Calculated properties

formula; symmetry; theory; r2SCAN VBM valley splitting [meV]
ordered Rb0.25K0.75Se; C2; r2SCAN with spin-orbit coupling; 0.000